Simulation summary

hydrogen interstitial defect in a-In-Ga-O, In/Ga = 1/1, S5 (180-atom structural model) by DD-PBE0 + transition-state theory with r²SCAN prefactors (remark: a learned potential made the glass; the activation energy is too high, to judge by measurements) -> log10 D_0 (cm²/s), q = +1, 100–400 °C -0.5
an O vacancy in amorphous InGaZnO4 of low density (5.24 g/cm³), 168-atom sample no. 2 by r²SCAN + transition-state theory (remark: a learned potential made the glass; not checked against measurements) -> log10 D_0 (cm²/s), q = +2, 100–400 °C -2.0
vacant O site in amorphous In–Zn oxide (In:Zn = 1:5), S4 (150-atom structural model) by HISS + transition-state theory with r²SCAN prefactors (remark: a learned potential made the glass; not checked against measurements) -> log10 D_0 (cm²/s), q = +2, 100–400 °C -0.9
interstitial hydrogen in amorphous indium gallium zinc oxide (In:Ga:Zn = 1:1:2), S8 (162-atom structural model) by HSE06 + transition-state theory with r²SCAN prefactors (remark: a learned potential made the glass; the activation energy is too high, to judge by measurements) -> log10 D_0 (cm²/s), q = +1, 100–400 °C -1.9
amorphous In2O3 containing an H_i defect, S4 (180-atom structural model) by DD-PBE0 + transition-state theory with r²SCAN prefactors (remark: a learned potential made the glass; the activation energy is too high, to judge by measurements) -> log10 D_0 (cm²/s), q = +1, 100–400 °C -0.9
interstitial H in amorphous In-Zn oxide (In:Zn = 2:1), 168-atom sample no. 7 by r²SCAN + transition-state theory (remark: a learned potential made the glass; the activation energy is too high, to judge by measurements) -> log10 D_0 (cm²/s), q = +1, 100–400 °C -1.8
oxygen vacancy (V_O) in amorphous indium gallium zinc oxide with In:Ga:Zn = 3:1:1, S3 (168-atom structural model) by HISS + transition-state theory with r²SCAN prefactors (remark: a learned potential made the glass; not checked against measurements) -> log10 D_0 (cm²/s), q = +2, 100–400 °C -0.3
hydrogen interstitial defect in a-In-Ga-O, In/Ga = 3/1, S4 (180-atom structural model) by HSE06 + transition-state theory with r²SCAN prefactors (remark: a learned potential made the glass; the activation energy is too high, to judge by measurements; corrected for the glass's own relaxation) -> log10 D_0 (cm²/s), q = +1, 100–400 °C -2.0
interstitial H in amorphous In-Ga oxide (In:Ga = 1:2), 180-atom sample no. 4 by HSE06 + transition-state theory with r²SCAN prefactors (remark: a learned potential made the glass; the activation energy is too high, to judge by measurements) -> log10 D_0 (cm²/s), q = +1, 100–400 °C -1.4
hydrogen interstitial defect in a-In-Ga-O, In/Ga = 1/5, S4 (180-atom structural model) by DD-PBE0 + transition-state theory with r²SCAN prefactors (remark: a learned potential made the glass; the activation energy is too high, to judge by measurements) -> log10 D_0 (cm²/s), q = +1, 100–400 °C -1.1